First-principles data

rev-vdW-DF2 gives solid Y2(OtBu)2(C5H5)4 (molecular crystal, space group P21/c, 2 formula units per primitive cell, hypothetical packing copied from the Er analogue) an average Y–O bond length of 2.272 Å, an average Y–C bond length of 2.689 Å, a mean ligand-bridged Y–Y distance of 3.507 Å, a smallest intermolecular C–H separation of 2.68 Å, a shortest intermolecular carbon–carbon contact distance of 3.29 Å and a shortest intermolecular hydrogen–hydrogen contact distance of 2.22 Å.